DFT results

[HISS] silver aluminum telluride (AgAlTe2) (space group No. 166): calculated electronic band gap = 1.09 eV [lab value: AgAlTe2 (chalcopyrite, I-42d): band gap = 2.27 eV (direct)]
[HSEsol] wolframite-type NiMoO4 (space group No. 13), uniaxially strained by +2.4% along [100] (remark: not the ground state): total magnetic moment per atom = 0.33 μB per atom
[rSCAN] In7N3Sb4 (space group R3), at 2 GPa: N(E) within ~0.4 eV of EF = 0.200 states/eV per atom
[DFT-HSE06] magnesium cadmium zinc selenide (MgCdZn3Se5) (space group No. 160): calculated lowest direct bandgap = 2.119 eV
[DFT-r2SCAN] aluminum vanadium oxide (AlVO4) (space group No. 216): average electron effective mass = 3.40 mₑ
[optB88-vdW] TaMo3Se7Te (space group P3m1): atomic volume = 22.4 Å³/atom
[DFT (LDA)] InGeS3 (space group No. 162): mh* (harmonic average over directions) = 0.736 mₑ
[SCAN] Ta-Ag-Ga compound TaAg2Ga3 (space group No. 99) (remark: doubtful: it includes the strain energy of another functional's geometry): formation energy = 0.08 eV/atom
[DFT-HSE06] Lu2BiAsO8 (space group C2), -2.4% biaxial strain in the (001) plane: calculated electronic band gap = 3.20 eV
[HSE12s] Ga4C2SSe (space group No. 82): average electron effective mass = 0.31 mₑ
[DSH] K2Au2Se3S (space group No. 38): calculated electronic band gap = 2.06 eV
[DFT-PBEsol] CdZn3Hg2S5Se (space group Cm), +2.4% biaxial strain in the (001) plane: lowest optical phonon frequency at Γ (imaginary shown as negative) = 17.96 cm-1
[MACE-MPA-0 (machine-learned potential)] Pb3SnO6 (space group R-3): C44 = 45.34 GPa, νH = 0.277, longitudinal acoustic velocity (polycrystalline average) = 4.148 km/s, transverse elastic wave velocity in the polycrystal = 2.304 km/s, Debye characteristic temperature from elastic data = 309.2 K
[PBEsol+SOC] lanthanum cobalt phosphide (LaCoP) (space group No. 109), in the LaRhP lattice: N(E) within ~0.2 eV of EF = 0.998 states/eV per atom, largest single-site spin moment (m_max) = 0.429 μ_B, largest magnitude of the atomic orbital moment μL = 0.043 μ_B
[DFT-r2SCAN] gold scandium oxide (AuScO2) (space group No. 166): Debye characteristic temperature from elastic data = 324.4 K
[DFT-PBEsol] Ba2SrCaO8 (space group Immm): average high-frequency dielectric constant = 3.579, zero-frequency electronic refractive index (directional average) = 1.892